Calculated properties

Compound  Space group  System  Functional  Remark  Result  lab value
KAu4In6  P-6m2, No. 187  -  LAK  -  DOS within ~0.4 eV of EF 0.325 states/eV per atom  -
SnSiC2  P3m1, No. 156  -  PET-MAD-S 1.6 (machine-learned potential)  -  lowest ω_opt(Γ) (< 0 if imaginary) 86.70 cm^-1  -
LuRu3C  Pm-3m, No. 221  +2.4% biaxial strain in the (110) plane  r2SCAN+SOC  -  DOS within ~0.2 eV of EF 0.644 states/eV per atom  -
Al2O3 (aluminium oxide)  R3m, No. 160  -  DFT-PBEsol  -  unit-cell parameter a 3.017 Å; c 17.32 Å; density ρ 3.720 g/cm3; mean distance to the closest neighbouring atom 1.868 Å  Al2O3 (phase not stated): density 3.97 g/cm³ (298 K, fibers)
CaSrZr2O6  P4/mmm  -  HSE06@PBE  -  calculated band gap Eg 5.25 eV  -
KFeCl4  P21/c  spins ferromagnetic  DFT-PBEsol  -  magnetic moment 0.83 μ_B/atom  -
Ge2BiSb3Te8  Pm, No. 6  -  HSE06@PBE  doubtful: the step to a band edge, which was taken from another method's bands, may not hold here  calculated band gap Eg 0.44 eV  -
Pt (platinum)  Fm-3m, No. 225  -  WC  -  DOS within ~0.2 eV of EF 1.881 states/eV per atom; Fermi velocity averaged over the Fermi surface 4.087 10⁵ m/s  -